Compound & Symmetry & Functional & Average layer spacing d_avg [Å] \\
\hline
monoclinic Bi₃SbS₃Te₃ & Pm & PBE+D3(BJ) & 9.697 \\
monoclinic zirconium tin selenide ZrSnSe₄ & P2/m & PBE+D3(BJ) & 5.969 \\
monoclinic cobalt nickel bromide CoNiBr₄ & P2/m & rev-vdW-DF2 & 6.045 \\
SnGeSSe & Pm & rev-vdW-DF2 & 5.555 \\
monoclinic ordered MoTe₁.₅S₀.₅ & Cm & rev-vdW-DF2 & 6.945 \\
monoclinic HfZrS₂Te₂ & Pm & PBE+D3(BJ) & 6.227 \\
monoclinic ordered MoSe₀.₅S₁.₅ & Cm & PBE+D3(BJ) & 6.111 \\
monoclinic vanadium tin selenide VSnSe₄ & P2/m & r2SCAN+D3(BJ) & 5.886 \\